First-principles data

Within HSE06 on r2SCAN+rVV10 geometries, a free-standing (110) film of 4 cation layers cut from rutile (P42/mnm) TiO2 (2×1 cell, with 2 × (O replaced by NH) on each face per 38 Å² cell) (remark: not checked against measurements; sensitive to the arrangement of H; the k-mesh can miss a band edge) is found to have a χ (bulk CBM, two-surface average) of 3.13 eV.

an unsupported 6-cation-layer slab model of the (100) surface of cubic fluorite CeO₂ (Fm-3m) (bare surfaces) was studied in one-shot HSE06 on r2SCAN+rVV10 orbitals and geometries (remark: not checked against measurements; one-shot gaps come out too wide in this compound; the k-mesh can miss a band edge), where its χ (bulk CBM, two-surface average) equals 3.67 eV.

Within one-shot HSE06 on r2SCAN+rVV10 orbitals and geometries, a freestanding HfO₂ membrane with (111) faces and 5 cation layers, derived from the polar oIII polymorph (Pca2_1) (polar axis [001], NH₃-covered surfaces (3 NH₃/45 Å² each)) (remark: not checked against measurements; sensitive to the arrangement of H; the k-mesh can miss a band edge) is found to have a bulk-referenced electron affinity (positive polarization face) of -1.66 eV and an Eea relative to the bulk conduction-band edge (negatively polarised face) of -0.06 eV.

an unsupported (100) thin film of β-phase (C2/m) Ga₂O₃ with a thickness of 3 cation layers (indices based on a 12.2 × 3.0 × 5.8 Å unit cell, bare surfaces) was studied in HSE06 on r2SCAN+rVV10 geometries (remark: not checked against measurements; the k-mesh can miss a band edge), where its electron affinity Eea of the termination with the higher vacuum energy, using the bulk conduction band edge equals 6.11 eV and its electron affinity (EA) based on the bulk conduction band edge, on the side where the vacuum level is lower equals 3.91 eV.

Within one-shot HSE06 on r2SCAN+rVV10 orbitals and geometries, a freestanding ZrO₂ membrane with (101) faces and 8 cation layers, derived from the polar oIII polymorph (Pca2_1) (polar axis c, in-plane lattice relaxed, with areas as cut, with 1 × (OH⁻ added on the positive face and H⁺ added on the negative face) per 37 Å² cell) (remark: not checked against measurements; sensitive to the arrangement of H; the k-mesh can miss a band edge) is found to have a bulk-referenced electron affinity (positive polarization face) of 1.33 eV and an Eea relative to the bulk conduction-band edge (negatively polarised face) of 1.42 eV.

Within r2SCAN+rVV10, the 8-cation-layer α-Al₂O₃(011̄2) slab (corundum, R3̄c) in vacuum (orientation referred to a 4.8 Å × 4.8 Å × 13.0 Å cell, in-plane strain εxx = εyy = +2%, uncovered faces) (remark: not checked against measurements; the k-mesh can miss a band edge) is found to have a χ (bulk CBM, two-surface average) of 0.41 eV.

Within HSE06 on r2SCAN+rVV10 geometries, a freestanding Hf₀.₅Zr₀.₅O₂ membrane with (010) faces and 6 cation layers, derived from the polar oIII polymorph (Pca2_1) (polar axis: c, ordering: alternate Hf and Zr planes, adsorbate loading per face: 2 NH₃ per 27 Å²) (remark: not checked against measurements; the lowest empty level may be a vacuum state; sensitive to the arrangement of H; the k-mesh can miss a band edge) is found to have an average electron affinity (EA) of the top and bottom surfaces of 0.58 eV and a computed band gap (counting any surface states) of 4.67 eV.

the 6-cation-layer free-standing (101̄0) slab of hexagonal wurtzite AlN (P63mc) (bare surfaces) was studied in r2SCAN+rVV10 (remark: not checked against measurements; the k-mesh can miss a band edge), where its χ (bulk CBM, two-surface average) equals 1.33 eV.